LiHoS2 (R-3m, #166), temperature: 300, carriers: holes, doping: 19
functional: r²SCAN
AMSET hole mobility along the second-best axis at room temperature: 6 cm2/V·s
POP share of the total hole scattering rate at room temperature (pure crystal): 91 %
hole mobility at p = 10¹⁹ cm⁻³ and 300 K (AMSET): 18 cm2/V·s
hole conductivity σp from AMSET (10¹⁹ holes/cm³, 300 K): 29 S/cm
ZT_max (p-type, T = 300 K, κph assumed): 0.30
deformation potential constant for holes: 2.6 eV